decomposition of adsorbed CCHC(O)CHCC to adsorbed CCHC(O)CHC and adsorbed atomic carbon on the Rh(211) surface | r2SCAN+rVV10//rev-vdW-DF2 (remark: not checked against measurements; the slab's lower magnetic state isn't used) | ΔE_r (each adsorbed species calculated separately): -0.64 eV
amorphous SiO2 with 4.1 OH per nm², band of the Si-O stretch of OH bonded to Si (mixed with the motion of the slab's own bonds; one mode per cell) at the reacting site after the step O-H* + SiMe3Cl → O-SiMe2Cl* + CH4, 1.5 nm² cell | r2SCAN+rVV10 (remark: not checked against measurements; one small patch, and a learned potential made the glass; the product may have lower forms; less sure, as it couples to atoms that were held) | I_IR per cell (E ⊥ surface): 51 km/mol
clean Cu(111), reaction Hf(NMe2)4 → Hf(NMe2)3* + NMe2* (Hf(NMe2)4 = tetrakis(dimethylamido)hafnium) at a full inhibitor layer of thiophene (bound by thiophene → C4H3S* + ½ H2; 4.7 per nm²), less one molecule per cell,, 1.48 nm² cell, gas at 10 Pa | transition-state theory on r2SCAN+rVV10 (remark: not checked against measurements; a surface atom is drawn up, over an unknown barrier; an unconfirmed saddle; the inhibitors move aside, over an unknown barrier; the product can fall back, so it assumes a further step that takes 1 s; with estimated vibrations) | log10 of the site-normalised net rate (s⁻¹) at 150 °C, parallel reactions not considered: -32.1 | log10 of the site-normalised net rate (s⁻¹) at 250 °C, parallel reactions not considered: -29.5 | log10 of the site-normalised net rate (s⁻¹) at 350 °C, parallel reactions not considered: -27.7
LuOs2Si2 [I4/mmm], r2SCAN structure | PBEsol | Fermi velocity averaged over the Fermi surface: 5.34 ×10⁵ m/s
the gas-phase oxidative addition Pt(CH3)2(CO)2 + NH3 → PtH(CH3)2(NH2)(CO)2 | transition-state theory with Eckart tunneling on CCSD(T)//ωB97X-D3(BJ) (remark: the same calculation in ωB97M-V missed its lab check on rates; may be far slower at low pressure; its basis overbinds saddles with such heavy atoms, so the barrier is probably too low) | log10 of the high-pressure-limit rate constant (cm³ molecule⁻¹ s⁻¹) at 100 °C: -50.8 | log10 of the high-pressure-limit rate constant (cm³ molecule⁻¹ s⁻¹) at 200 °C: -43.0 | log10 of the high-pressure-limit rate constant (cm³ molecule⁻¹ s⁻¹) at 300 °C: -37.8 | log10 of the high-pressure-limit rate constant (cm³ molecule⁻¹ s⁻¹) at 400 °C: -34.1
gas-phase dissociative ionization e⁻ + Al(EtCp)Me → AlMe⁺ + EtCp + 2 e⁻ | B2GP-PLYP-D3(BJ)//ωB97X-D3(BJ) (remark: not checked against measurements) | minimum energy thermochemically required for the reaction at 0 K: 9.65 eV
Zn-precovered Ir(111) (15.5 × 10¹⁴ Zn cm⁻²): H2* → 2 H*, 1.03 nm² cell | r2SCAN+rVV10//rev-vdW-DF2 (remark: the same calculation in rev-vdW-DF2 missed its lab check on clean surfaces' barriers; only an estimate, as no saddle converged) | energy barrier for the surface reaction from the adsorbed initial state: 1.34 eV | reverse reaction barrier with respect to separately adsorbed products: 0.74 eV | transition-state energy referenced to the vapor-phase reactant: 1.31 eV
antiparallel ZrS2/GaSe heterobilayer with AbbA CbA stacking (ZrS2 on top), sites lettered from the bottom, anions in capitals, strained to a common lattice | HSE06-D3(BJ) on r2SCAN+rVV10 geometries (remark: not checked against measurements; sensitive to the layer spacing, which this method didn't relax) | ΔE vs. AbbA BaC stacking: -19.72 meV per unit cell
surface dissociation step CH3CN* + * → CH3C* + N* on Al/Ni-terminated NiAl(110) | harmonic transition-state theory on RPBE//rev-vdW-DF2 | lg(k_fwd/s⁻¹) at 200 °C: -3.7 | lg(k_fwd/s⁻¹) at 300 °C: -0.9 | lg(k_fwd/s⁻¹) at 400 °C: 1.1 | log₁₀(k_−1/s⁻¹), reverse step, per site with θ = 1 for each reacting adsorbate, T = 300 °C: 1.5 | reactive sticking coefficient at 300 °C (log10): -16.9
surface reaction CH3NH* → CH3N* + H* on the Si-terminated MnP-type RhSi(011) surface (axes b < a < c) | rev-vdW-DF2 (remark: not checked against measurements) | ΔE_r (each adsorbed species calculated separately): 1.12 eV
a-InGaZnO4 cooled at a rate of 3 × 10¹² K/s, Ga atom (bonded to 4 O; 3.27 Å from the defect) at an O vacancy holding one H (charge +1; as H on metal; the missing O was bonded to 2 Ga and 1 Zn; nearest metals Ga at 1.8 Å, Ga at 2.0 Å, Zn at 2.7 Å, Zn at 2.9 Å and Zn at 3.2 Å) | r²SCAN (remark: such values missed their lab check; a learned potential made the glass) | C_Q (e²qQ/h) of ⁷¹Ga: 14.7 MHz | asymmetry parameter of the nuclear quadrupole interaction: 0.87
MgAu2Ga [P6_3/mmc, hexagonal], r2SCAN structure | HSE06 + Boltzmann transport with a constant mean free path (remark: the same calculation in r2SCAN missed its lab check; so anisotropic that a polycrystal's value can lie far from the mean) | weak-field ordinary Hall coefficient at 295 K with the magnetic field along the a axis: 3.87 ×10⁻¹⁰ m³/C | 295 K low-field ordinary Hall coefficient (B along c, electrons negative, holes positive): 0.769 ×10⁻¹⁰ m³/C | ordinary Hall effect (OHE) coefficient averaged over orientations at 295 K (weak field, negative for electrons): 2.84 ×10⁻¹⁰ m³/C